Simulation summary

| compound | space group | case | theory | lattice parameter a [Å] | unit-cell edge length b [Å] | cell parameter along the c axis [Å] | mean distance between the dopant and its 6 nearest neighbours [Å] | relative change in volume per atom [%] |
|---|---|---|---|---|---|---|---|---|
| ScYN<sub>2</sub> | C2 | S-on-N substitution (SN) (site 1 of 3), 1 out of 24 | r2SCAN meta-GGA | 5.811 | 10.05 | 5.809 | 2.550 | 1.958 |